hexagonal Zr3Ti3GaSb2 in P-62m, #189; DFT-r2SCAN (remark: metallic, and in good metals electrons carry most of the heat); B/G ratio 1.75; longitudinal sound velocity v_L 5.66 km s⁻¹; shear wave velocity 3.22 km s⁻¹; Debye sound velocity v_D 3.58 km s⁻¹; Debye temperature 394 K; minimum lattice contribution to the thermal conductivity 0.92 W/(m·K)